Simulation summary

| Compound | System | Method | Remark | Specific surface energy (mean of both faces, relative to the crystal and free HF and H2O at 0 K) [J m⁻²] | ΔE vs. bulk m-phase (P21/c) and free HF and H2O at 0 K [meV per cation] | Total-energy change per oxygen atom of the bare film replaced by 2 F, with uptake of HF and release of H2O (exothermic if negative) [eV] | Δ(E_vac − E_VBM) relative to the bare film (bulk VBM, mean of the two faces) [eV] |
|---|---|---|---|---|---|---|---|
| a free-standing (-111) film of 5 cation layers cut from monoclinic (P21/c) HfO2 | with 4 × (O replaced by 2 F) on each face per 44 Å² cell | one-shot HSE06 on r²SCAN+rVV10 orbitals and geometries | not checked against measurements | -0.90 | -245.0 | -1.381 | 2.68 |